formula & system & theory & remark & mean effective coordination number of Si & mean bond length of Si [Å] & mean Bader charge of Si [e] & mean change in the bond vectors far from the dopants [Å] \\
\hline
substrate-free TiO2 film (tetragonal rutile, P42/mnm) with (110) orientation and 6 layers of cations & unpassivated slab, 2×1 in-plane supercell, 1 Si in place of Ti per 38 Å², dopants in the second cation plane & r2SCAN+rVV10 & not checked against measurements & 5.8 & 1.811 & 3.24 & 0.01 \\
unsupported 6-cation-layer (111) slab cleaved from ferroelectric o-HfO2 (Pca21) & polar axis c, with 1 × (OH⁻ added on the positive face and H⁺ added on the negative face), doped with 1 Si for Hf per 45 Å² cell, dopants in the outermost cation layer at the polarization's positive face & r2SCAN+rVV10 & not checked against measurements & 3.9 & 1.643 & 3.20 & 0.01 \\